We ran rev-vdW-DF2 with HSE06 band edges on interstitial Na in BN (space group F-43m) (with the pure elements as reservoirs) (remark: a lower state may be missing; not checked against measurements) and found that its energy of defect formation with the Fermi level at the gap centre is 13.49 eV and its preferred defect charge q with the electron chemical potential at mid-gap is 1 e.
We ran r2SCAN+rVV10 on rock salt AlN with Zn on 4.17% of the cation sites and Hf on 4.17% of the cation sites (stress-free, one quasi-random Al44Zn2Hf2N48 cell) and found that its mean net Bader charge of Al is 2.54 e, its mean net Bader charge of Hf is 2.42 e, its mean net Bader charge of Zn is 1.21 e and its mean net Bader charge of N is -2.48 e.
We ran r2SCAN on r2SCAN+rVV10 geometries on a surface Al atom (bonded to 6 Ni and 4 Al, and to O of the adsorbate; level with the adsorbate-free surface's top heavy atom; one of 2 alike) beside intact adsorbed OH on clean NiAl(110) (surface concentration Γ = 1.08 nm⁻²) and found that its ground-state Bader charge of Al is 1.75 e and its QTAIM charge of Al in the presence of the core hole, including the hole's charge is 0.40 e.
We ran LAK on r2SCAN geometries on an O atom (bonded to 1 In, 1 Ga and 2 Zn; to 1 Ga and 2 Zn without the defect; 2.80 Å from the defect) at interstitial H (charge -1; as a hydroxyl; nearest metals Zn at 2.4 Å, In at 2.5 Å, Zn at 2.7 Å, Zn at 2.7 Å and In at 2.9 Å) in a-In–Ga–Zn–O with cation ratio In:Ga:Zn = 2:1:2 (remark: such values missed their lab check; a learned potential made the glass; metals trap two of the electrons, and in HSE06 such forms are almost never as stable as charge +1; includes a lasting rearrangement of the glass; the sign means little, as η is near 1) and found that its nuclear quadrupole coupling constant C_Q of ¹⁷O is -2.69 MHz.